Computed values

## the reaction CH3C(CH2)CHC(CH2)(CH3)O* → CH3C(CH)CH2* + CH3C(CH2)O* on Ru(10-15)
harmonic transition-state theory on RPBE//rev-vdW-DF2 results
lg(k<sub>fwd</sub>/s⁻¹) at 200 °C: 5.4
lg(k<sub>fwd</sub>/s⁻¹) at 300 °C: 6.8
lg(k<sub>fwd</sub>/s⁻¹) at 400 °C: 7.7
log10 of the reverse rate coefficient in s⁻¹ per surface site at 300 °C, for unit coverages of the reacting species: -3.4

## H loss from cyclo[C(CH<sub>2</sub>CH<sub>3</sub>)CH<sub>2</sub>CH<sub>2</sub>CH<sub>2</sub>CH<sub>2</sub>CH]* to the surface, giving cyclo[C(CH<sub>2</sub>CH<sub>3</sub>)CH<sub>2</sub>CH<sub>2</sub>CH<sub>2</sub>CHCH]* + H*, on Mo(111)
harmonic transition-state theory on r2SCAN+rVV10//rev-vdW-DF2 results
remark: the same calculation in rev-vdW-DF2 missed its lab check on barriers
lg(k<sub>fwd</sub>/s⁻¹) at 200 °C: 12.2
lg(k<sub>fwd</sub>/s⁻¹) at 300 °C: 12.3
lg(k<sub>fwd</sub>/s⁻¹) at 400 °C: 12.4
log10 of the reverse rate coefficient in s⁻¹ per surface site at 300 °C, for unit coverages of the reacting species: 6.4
log₁₀ of the surface reaction probability per collision from the gas phase at 300 °C: 0.0